HSE06 + SOC run on CaWO4 (I41/a), electrons finished: highest power factor normalised by the relaxation time at 300 K = 7.8 ×10¹⁰ W/(m K² s), highest power factor normalised by the relaxation time at 600 K = 16 ×10¹⁰ W/(m K² s), highest power factor normalised by the relaxation time at 900 K = 19 ×10¹⁰ W/(m K² s)
HSE06 + SOC run on ordered Sr0.5Ca0.5O (I41/amd), p-type transport finished: Seebeck coefficient at 900 K and a carrier concentration of 1e+18 cm⁻³ = 885 μV K⁻¹, Seebeck coefficient at 900 K and a carrier concentration of 1e+19 cm⁻³ = 687 μV K⁻¹, Seebeck coefficient at 900 K and a carrier concentration of 1e+20 cm⁻³ = 489 μV K⁻¹, Seebeck coefficient at 900 K and a carrier concentration of 1e+21 cm⁻³ = 294 μV K⁻¹
r²SCAN + SOC run on BaPd(SO4)2 (C2/m), holes (remark: The undoped crystal's own electrons and holes change the coefficient by 10 μV/K or more up to 10¹⁸ per cm³ at 900 K, and the second set's often at heavier doping and lower temperature too. Those values hang on the gap, and on giving electrons and holes the same relaxation time. r2SCAN usually makes a gap too narrow. HSE06 gives these bands a gap of 3.32 eV; The holes are so heavy that they may hop rather than move in bands, which the calculation assumes) finished: Seebeck coefficient at 300 K and a carrier concentration of 1e+18 cm⁻³ = 762 μV K⁻¹, Seebeck coefficient at 300 K and a carrier concentration of 1e+19 cm⁻³ = 564 μV K⁻¹, Seebeck coefficient at 300 K and a carrier concentration of 1e+20 cm⁻³ = 365 μV K⁻¹, Seebeck coefficient at 300 K and a carrier concentration of 1e+21 cm⁻³ = 159 μV K⁻¹
r²SCAN + SOC run on ordered Ba0.5Sr0.5As3 (Cm), n-type conduction (remark: The undoped crystal's own electrons and holes change the coefficient by 10 μV/K or more up to 10²⁰ per cm³ at 300 K, up to 10²⁰ at 600 K and up to 10²⁰ at 900 K, and the second set's often at heavier doping and lower temperature too. Those values, of which some even have their sign reversed, hang on the overlap, and on giving electrons and holes the same relaxation time. r2SCAN can close a real gap. HSE06 gives these bands a gap of 0.03 eV) finished: Seebeck coefficient at 300 K and a carrier concentration of 1e+18 cm⁻³ = 12 μV K⁻¹, Seebeck coefficient at 300 K and a carrier concentration of 1e+19 cm⁻³ = 10 μV K⁻¹, Seebeck coefficient at 300 K and a carrier concentration of 1e+20 cm⁻³ = -14 μV K⁻¹, Seebeck coefficient at 300 K and a carrier concentration of 1e+21 cm⁻³ = -40 μV K⁻¹
r²SCAN+rVV10 and r²SCAN run on AgCdInS3 (Cm) (remark: signs depend on the cell's orientation) finished: piezoelectric constant e11 = 0.42 C m⁻², piezoelectric constant e12 = -0.16 C m⁻², piezoelectric constant e13 = -0.24 C m⁻², piezoelectric constant e15 = -0.15 C m⁻², piezoelectric constant e24 = 0.24 C m⁻², piezoelectric constant e26 = -0.15 C m⁻²
r²SCAN+rVV10 run on TcBr3 (Pmmn) (remark: without LO-TO splitting) finished: highest phonon wavenumber at q = 0 (without LO–TO splitting) = 274 cm⁻¹
r²SCAN+U run on BiVO(PO4) (P-1) finished: average on-site harmonic force constant for bismuth = 216 N/m, average on-site harmonic force constant for vanadium = 220 N/m, average on-site harmonic force constant for phosphorus = 962 N/m, average on-site harmonic force constant for oxygen = 294 N/m
r²SCAN+rVV10 run on monoclinic TaS3 (P21/m), at 300 K finished: median free path ℓ of the phonons that carry heat = 46 nm, median speed of heat-carrying phonons = 2.1 km s⁻¹, τ_median of heat-conducting phonons = 18 ps